Computed values

[r2SCAN meta-GGA] Sr2Cu3ZnAl4 [P-4m2, no. 115]: minimum Cu–Al interatomic distance = 2.53 Å, minimum Zn–Al interatomic distance = 2.54 Å, minimum Sr–Al interatomic distance = 3.30 Å
[r2SCAN with spin–orbit coupling] C10H16ClNO [P21, no. 4]: hole-band spin splitting = 0.00 meV, spin splitting of the conduction band = 0.00 meV
[r2SCAN meta-GGA] La2Ti3O9 [P-1, no. 2]: E above hull = 46 meV per atom, cohesive energy per atom = 6.92 eV per atom, calculated density = 5.07 g/cm³
[r2SCAN meta-GGA] Li2PaO3 [Cmmm]: effective mass of electrons = 0.64 m0
[r2SCAN meta-GGA] CaRh3B2 [P6/mmm, no. 191]: number of electrons in occupied 4d states per Rh atom = 8.3, occupied Rh 4d band centre relative to EF = -3.31 eV, number of electrons in occupied 2p states per B atom = 2.4, occupied B 2p band centre relative to EF = -4.52 eV
[r2SCAN meta-GGA] Rb2AsF6 [Fm-3m, no. 225]: minimum As–F interatomic distance = 1.89 Å, minimum Rb–F interatomic distance = 3.05 Å
[r2SCAN+rVV10] C10H12ClF6N4OPPtS [P-1, no. 2]: Vzz at the P nucleus = -0.58 ×10²¹ V/m², asymmetry parameter of the electric field gradient at P = 0.57, Vzz at the O nucleus = 15.0 ×10²¹ V/m², asymmetry parameter of the electric field gradient at O = 0.02, absolute value of the nuclear quadrupole coupling constant of oxygen = 9.26 MHz, highest nuclear quadrupole resonance frequency of oxygen = 2.78 MHz
[r2SCAN meta-GGA] TiSnAs [P4/nmm, no. 129]: ε″ (interband, 3 eV) = 15, ε″ (interband, 5 eV) = 7.4